{"formula": "hydroxylated monoclinic HfO2(-111), with 2.3 terminal OH and 2.3 bridging OH per nm²", "case": "band of the O-H stretch of hydrogen-bonded OH bonded to two Hf (the 2nd highest in wavenumber of 3 such; one mode per cell) at the reacting site after the step O-H* + TaCl5 → O-TaCl4* + HCl, 1.3 nm² cell", "xc": "r2SCAN+rVV10", "remark": "the product may have lower forms", "mean internuclear distance r of the bonds taking part in the stretch [Å]": 0.986, "Cartesian harmonic force constant k coupling the two atoms along their bond [eV/Å²]": 38.2, "H···O hydrogen bond distance [Å]": 1.83}
{"formula": "bare AlN(10-10)", "case": "band of the symmetric N-C stretch of CH3 bonded to N (the lower in wavenumber of 2 such; one mode per cell) at the reacting site after the step Hf(NMe2)4 → Hf(NMe2)3* + NMe2*, 0.9 nm² cell", "xc": "rev-vdW-DF2", "remark": "the product may have lower forms", "mean internuclear distance r of the bonds taking part in the stretch [Å]": 1.483}
{"formula": "amorphous SiO2 with 4.1 OH per nm²", "case": "band of the antisymmetric Si-Cl stretch of Cl bonded to Si (the lower in wavenumber of 2 such; one mode per cell) at the reacting site after the step O-H* + SiCl4 → O-SiCl3* + HCl, 1.5 nm² cell", "xc": "DFT-PBEsol", "remark": "one small patch, and a learned potential made the glass; another conformer than in r2SCAN+rVV10; the product may have lower forms", "mean internuclear distance r of the bonds taking part in the stretch [Å]": 2.041}
{"formula": "amorphous Si3N4 surface terminated with 4.3 NH2 and 4.3 NH groups per nm²", "case": "band of the symmetric C-H stretch of CH3 bonded to Si (3 modes per cell) at the reacting site after the step N-H* + SiMe3(NMe2) → N-SiMe3* + HNMe2, 1.2 nm² cell", "xc": "r2SCAN+rVV10", "remark": "one small patch, and a learned potential made the glass; the product may have lower forms", "mean internuclear distance r of the bonds taking part in the stretch [Å]": 1.095, "Cartesian harmonic force constant k coupling the two atoms along their bond [eV/Å²]": 29.8}